transition-state theory on HSE06-D3(BJ)//r2SCAN+rVV10 gives MoOF4 adsorbed on a full inhibitor layer of (dimethylamino)trimethylsilane (bound by SiMe3(NMe2) + H* → SiC3H9* + C2H7N; 2.8 per nm²), less one molecule per cell, on OH-terminated amorphous SiO2 (4.1 OH nm⁻²) (simulation cell cross-section 1.45 nm²) (remark: not checked against measurements; one patch of a glass that a learned potential made; the slab has a lower form; with estimated vibrations) an Arrhenius activation energy for molecular desorption (400 °C) of 0.76 eV, a log10 of the molecular desorption rate constant in s⁻¹ at 250 °C of 9.8, a log10 of the molecular desorption rate constant in s⁻¹ at 400 °C of 11.4 and a log10 of the molecular desorption rate constant in s⁻¹ at 550 °C of 12.4.
transition-state theory on rev-vdW-DF2//r2SCAN+rVV10 predicts that (1-ethyl-1,4-cyclohexadiene)(ethylbenzene)ruthenium adsorbed on beta-Si3N4 (0001) with 6.0 OH and 6.0 NH groups per nm² (simulation cell cross-section 1.50 nm²) (remark: not checked against measurements; the slab has a lower form) has an Arrhenius activation energy for molecular desorption (250 °C) of 0.63 eV, a log10 of the molecular desorption rate constant in s⁻¹ at 150 °C of 10.8 and a log10 of the molecular desorption rate constant in s⁻¹ at 250 °C of 12.3.